When the band of the rock of CH3 bonded to C (mixed with the rock of CH2 bonded to C and O; the highest in wavenumber of 3 such; one mode per cell) at the reacting site after the step O-H* + SiMe3(OEt) → O-SiMe2(OEt)* + CH4 on a-SiO2 (4.1 OH/nm²) (supercell cross-section 1.5 nm²) is calculated with rev-vdW-DF2 (remark: such values missed their lab check in r2SCAN+rVV10; one small patch, and a learned potential made the glass; the product may have lower forms), the harmonic vibrational wavenumber ν̃ is 1140 cm⁻¹.

We ran DFT (PBEsol) on the band of the O-H stretch of hydrogen-bonded OH bonded to Hf (one mode per cell) at the reacting site after the step O-H* + O-Hf(OH)3* → (O)2Hf(OH)2* + H2O (earlier: HfCl4 binds at O-H and loses Cl as HCl, then H2O replaces the grafted group's Cl with OH, releasing HCl (three times)) on OH-terminated α-Al2O3(0001) with 15.3 bridging OH nm⁻² (supercell cross-section 1.4 nm²) (remark: such values missed their lab check in r2SCAN+rVV10; the product may have lower forms) and found that its harmonic vibrational wavenumber ν̃ is 3530 cm⁻¹.

We ran r2SCAN+rVV10 on the band of the symmetric C-H stretch of CH3 bonded to Ga (2 modes per cell) at the reacting site before the step O-GaMe2* + H2O → O-GaMe(OH)* + CH4 (earlier: GaMe3 binds at O-H and loses Me as CH4) on a-InGaZnO4 (6.9 OH/nm²) (supercell cross-section 1.2 nm²) (remark: such values missed their lab check in r2SCAN+rVV10; one small patch, and a learned potential made the glass) and found that its harmonic vibrational frequency (intensity-weighted average) is 3009 cm⁻¹, its anharmonic wavenumber ν̃_anh (Morse approximation) is 2881 cm⁻¹ and its harmonic wavenumber with deuterium substituted for hydrogen is 2159 cm⁻¹.

When the band of the bend of OH bonded to two Hf (the highest in wavenumber of 3 such; one mode per cell) at the reacting site before the step O-H* + O-HfCl3* → (O)2HfCl2* + HCl (earlier: HfCl4 binds at O-H and loses Cl as HCl) on hydroxylated monoclinic HfO2(-111) with terminal and bridging OH densities of 2.3 and 2.3 nm⁻² respectively (supercell cross-section 1.3 nm²) is calculated with rev-vdW-DF2 (remark: such values missed their lab check in r2SCAN+rVV10), the harmonic vibrational wavenumber ν̃ is 1081 cm⁻¹.

We ran RPBE at r2SCAN's lattice on a silicon atom occupying an indium lattice site next to a nitrogen atom occupying an oxygen lattice site in cubic indium oxide (charge +4, C1 symmetry, local vibrational mode: the 2nd highest of 6 found about its light atoms, mainly a stretch of O-Si) (remark: its lab check passed, but had no case like this; the defect has a further local mode, which wasn't calculated) and found that its ω_harm is 968 cm⁻¹.

When the band of the antisymmetric C-H stretch of CH3 bonded to Al and Ru (one mode per cell) at the reacting site after the step AlMe3 → AlMe2* + Me* on Ru(0001) with a (2×2) O adlayer at quarter-monolayer coverage in hcp hollows (supercell cross-section 1.0 nm²) is calculated with DFT (PBEsol) (remark: such values missed their lab check in r2SCAN+rVV10; the product may have lower forms), the harmonic vibrational wavenumber ν̃ is 3006 cm⁻¹.

When the band of the umbrella of CH3 bonded to N (6 modes per cell) at the reacting site after the step N-H* + Hf(NMe2)4 → N-Hf(NMe2)3* + HNMe2 on β-Si3N4(10-10) with 4.5 NH2/nm² and 4.5 NH/nm² (supercell cross-section 1.3 nm²) is calculated with DFT (PBEsol) (remark: such values missed their lab check in r2SCAN+rVV10; the product may have lower forms), the harmonic vibrational frequency (intensity-weighted average) is 1365 cm⁻¹.

We ran rev-vdW-DF2 on the band of the symmetric N-C stretch of CH3 bonded to N (the higher in wavenumber of 2 such; 3 modes per cell) at the reacting site after the step Hf(NMe2)4 → Hf(NMe2)3* + NMe2* on p(2×2) asymmetric-dimer phase of bare Ge(100) (supercell cross-section 1.3 nm²) (remark: the product may have lower forms) and found that its harmonic vibrational frequency (intensity-weighted average) is 931 cm⁻¹.